Computed values

At the r²SCAN on an unrelaxed geometry taken from a crystal level, gaseous Mn(hmds)2(thf)2 (derived from the crystal (space group P21/c, 4 formula units per primitive cell)) shows an energy of the S = 3/2 state relative to the S = 5/2 state of 178 kJ/mol and an energy of the S = 1/2 state relative to the S = 5/2 state of 237 kJ/mol.